Computed values

HSE06 with spin-orbit coupling where it matters, over all directions predicts that CLaO (C2/m, #12) has a CBM effective mass of 1.57 mₑ.
G0W0@r2SCAN (with r2SCAN's spin-orbit coupling added) predicts that Al3CdSb3Te (R3m, #160) has a calculated min. direct gap (G0W0, incl. SOC) of 1.92 eV and a calculated difference between the direct and fundamental band gaps (G0W0+SOC) of 0.00 eV.